Simulation summary

1. Ti4FeCo3 (P4/mmm, tetragonal): DFT-r2SCAN Ti 3d partial density of states at the Fermi level per eV per Ti atom 0.61, Fe 3d partial density of states at the Fermi level per eV per Fe atom 0.30, Co 3d partial density of states at the Fermi level per eV per Co atom 0.19
2. Ti3Si (P42/n, tetragonal): DFT-r2SCAN C16 -3.5 GPa
3. Ta4Pt5Sn5 (I-4, tetragonal): DFT-r2SCAN E_hull 0.0 meV/atom, cohesive energy E_c 6.03 eV per atom, mass density 12.67 g/cc, formation enthalpy with spin-orbit coupling -0.571 eV per atom
4. YSc2GeC (P4/mmm): DFT-r2SCAN CIE 1976 lightness 72, color coordinate a* 0.00, b* (CIELAB color) 2, C* (CIELAB color) 2
5. MnRh4Ga5 (P4/mmm): DFT-r2SCAN n(Mn 3d) per atom summed over filled states 5.8, Mn 3d-band center vs. E_F (occupied states) -2.51 eV, n(Rh 4d) per atom summed over filled states 8.4, Rh 4d-band center vs. E_F (occupied states) -3.12 eV, n(Ga 4s) per atom summed over filled states 1.0, Ga 4s-band center vs. E_F (occupied states) -7.98 eV
6. NbAuZn2 (P4/mmm, tetragonal): DFT-r2SCAN n(Nb 4d) per atom summed over filled states 4.8, Nb 4d-band center vs. E_F (occupied states) -2.02 eV, n(Au 5d) per atom summed over filled states 9.8, Au 5d-band center vs. E_F (occupied states) -5.07 eV, n(Zn 3d) per atom summed over filled states 10, Zn 3d-band center vs. E_F (occupied states) -7.57 eV
7. MgZn4Co6O16 (Cm): r2SCAN+U enthalpy of formation -1.33 eV per atom
8. BaNbS4 (C2/c): DFT-HSE06 theoretical band gap 0.00 eV
9. Cu3P2S8 (P-3m1): r2SCAN+rVV10 mean Bader basin volume V_Bader of Cu 11.2 Å^3, mean Bader basin volume V_Bader of P 10.0 Å^3, mean Bader basin volume V_Bader of S 27.1 Å^3
10. Mg3Au2Ga4 (C2/m): DFT-r2SCAN ρλ figure of merit along the worst transport axis 17.2 ×10⁻¹⁶ Ω m²
11. Rb2NbF7 (C2/c, monoclinic): DFT-r2SCAN V/N 17.1 Å³ per atom
12. Cu2PaF8 (Fmm2, orthorhombic): r2SCAN+U theoretical smallest direct band-gap energy E_g,dir 0.07 eV, theoretical band gap including spin-orbit coupling 0.07 eV
13. MgBe2P2 (P-3m1, trigonal): DFT-r2SCAN C11 208 GPa, C12 43.8 GPa, C13 37.5 GPa, C33 191 GPa, C44 45.2 GPa, C14 3.1 GPa
14. La2CoGaO6 (R-3, rhombohedral): r2SCAN+U n(La 5d) per atom summed over filled states 1.1, occupied La 5d band centre relative to the VBM -2.62 eV, n(La 4f) per atom summed over filled states 0.2, occupied La 4f band centre relative to the VBM -1.77 eV, n(Co 3d) per atom summed over filled states 7.1, occupied Co 3d band centre relative to the VBM -2.00 eV
15. AgH2I3 (P-1): r2SCAN+rVV10 electric field gradient (EFG) V_zz at silver nuclei 2.40 ×10²¹ V/m², electric field gradient asymmetry η at the silver nucleus 0.37
16. Ti2Zn (Cmcm, orthorhombic): DFT-r2SCAN interband ε_2 at 0.5 eV 34, interband ε_2 at 0.75 eV 38, interband ε_2 at 1 eV 39, interband ε_2 at 1.25 eV 31, interband ε_2 at 1.5 eV 29, interband ε_2 at 2 eV 24